Computed values

formula & symmetry & case & functional & remark & surface energy [J/m2] \\
\hline
Ca$_3$Pd$_2$Ga$_3$Ge(10$\bar{1}$0) slab & P$\bar{6}$2m & slab thickness = 18.8 Å & DFT (LDA) & doubtful: it includes the strain energy of another functional's geometry & 1.19 \\
SrRu$_2$O$_6$(10$\bar{1}$1) slab & P$\bar{3}$1m & slab thickness = 6.8 Å & DFT (r2SCAN) & - & 0.65 \\
BaZn2Al & R3m & (11-20) surface, 4.3 Å film & DFT (PBEsol) & - & 0.77 \\
HfSnO4 & P2/c & (001) surface, 10.5 Å film & hybrid DFT (HSE06) & - & 1.57 \\